Simulation summary

HSE06 hybrid DFT run on Y2SiTe (space group I41/amd, tetragonal) finished: volume = 27.3 Å³ per atom
PBEsol, with the gap widened to HSE06's run on normal spinel MgIn2S4 finished: electronic permittivity with the gap widened to HSE06's = 5.6, static permittivity with the gap widened to HSE06's = 11.8